Calculated properties

1. Ag3SbF12 in P-1: r2SCAN total magnetic moment per atom 0.00 μB/atom
2. MgMoNi14 in P4/mmm: r2SCAN total magnetic moment per atom 0.43 μB/atom
3. Pd3NiCo in P2_1/m: r2SCAN total magnetic moment per atom 0.78 μB/atom
4. PdNaBr4 in P2_1/c: r²SCAN+rVV10 total magnetic moment per atom 0.00 μB/atom
5. Mn6O7F5 in P1: r²SCAN+U total magnetic moment per atom 1.28 μB/atom
6. Ru3FeHf4 in Pmmm: r2SCAN total magnetic moment per atom 0.00 μB/atom
7. NpRhCd2O8 in Cmmm: r2SCAN total magnetic moment per atom 0.00 μB/atom
8. InFe2Br8 in Cm: r²SCAN+U+rVV10 total magnetic moment per atom 0.00 μB/atom
9. AlVTi in C2/m: r2SCAN total magnetic moment per atom 0.00 μB/atom
10. CuCa2F8 in C2/m: r2SCAN total magnetic moment per atom 0.00 μB/atom
11. IrInSr2O6 in C2/m: r2SCAN total magnetic moment per atom 0.00 μB/atom
12. InZr2Sc in Cmcm: r2SCAN total magnetic moment per atom 0.00 μB/atom
13. Ni8Mn3Sc in P3m1: r2SCAN total magnetic moment per atom 1.33 μB/atom
14. Sn3Ni12Fe in P4/mmm: r2SCAN total magnetic moment per atom 0.38 μB/atom
15. Fe2BaSi2 in I4/mmm: r2SCAN total magnetic moment per atom 0.00 μB/atom
16. SrFeNb2N4 in Cmcm: r2SCAN total magnetic moment per atom 0.00 μB/atom
17. Zn2Zr2Sc in Cmcm: r2SCAN total magnetic moment per atom 0.00 μB/atom
18. AlGa2Fe5 in I4/mmm: r2SCAN total magnetic moment per atom 1.52 μB/atom
19. V8W5 in R-3m: r2SCAN total magnetic moment per atom 0.00 μB/atom
20. CoK2Si4O10 in P-1: r²SCAN+U total magnetic moment per atom 0.18 μB/atom
21. UCd2Na3Se6 in C2/m: r²SCAN+rVV10 total magnetic moment per atom 0.00 μB/atom
22. PdCu3K2F12 in C2: r²SCAN+U total magnetic moment per atom 0.00 μB/atom
23. OsTlKF6 in C2: r2SCAN total magnetic moment per atom 0.22 μB/atom
24. FeZn3 in P4/mmm: r2SCAN total magnetic moment per atom 0.66 μB/atom